Calculated properties

silicon carbide (SiC) [F-43m, No. 216], aluminum on the silicon sublattice at the Si-core Lomer dislocation, Burgers vector 1/2⟨110⟩, line along ⟨110⟩, glide plane (001), core structure: 5/7 ring, one defect per 12.3 Å of line by HSE06 on r²SCAN geometries (remark: the same calculation in r2SCAN missed its lab check in Si; the crystal between the cell's cores is strongly sheared) => binding energy to the dislocation (positive if they attract, charge -1) 0.73 eV